First-principles data

With HSE06, we obtain for indium-site tungsten in IGZO (InGaZnO4) (space group P2/m, monoclinic) (cation-ordered cell, minimum-energy defect configuration for every charge state) (remark: the supercell may bias an open shell's anisotropy; not checked against measurements) a (+2/+1) charge transition level above the VBM at -1.5% hydrostatic volume change of 2.582 eV, a (+2/+1) charge transition level above the VBM at +1.5% hydrostatic volume change of 2.695 eV, a (+2/+1) charge transition level above the VBM at -2% biaxial strain in the (001) plane of 2.824 eV, a (+2/+1) charge transition level above the VBM at +2% biaxial strain in the (001) plane of 2.447 eV, an ε(+2/+1) − E_VBM under [100] uniaxial stress at -1% strain of 2.672 eV and an ε(+2/+1) − E_VBM under [100] uniaxial stress at +1% strain of 2.605 eV.